DFT results

| Formula | Symmetry | System | Method | Result | experiment |
|---|---|---|---|---|---|
| zinc-blende hafnium carbide | - | - | PBEsol | bulk modulus 167 GPa | HfC (rock salt, Fm-3m): bulk modulus 243 GPa (single crystal, from measured single-crystal elastic constants) |
| orthorhombic scandium tantalum ruthenium silicide (ScTaRu₂Si₂) | Pmn2₁ | (100) face, 8.0 Å film | r2SCAN+rVV10 | work function 4.5 eV | - |
| monoclinic SnGeSi | C2/m | - | PBEsol | lattice constant a 13.72 Å; lattice constant b 4.135 Å; lattice constant c 5.899 Å; density 4.804 g/cm³; mean distance to the nearest neighbour 2.470 Å; β of the conventional cell 115.0 ° | - |
| (10-10) trigonal Hg₃Cd₃S₃TeSe₂ surface | P31m | 19.3 Å film | PBE | ionization energy 5.4 eV | - |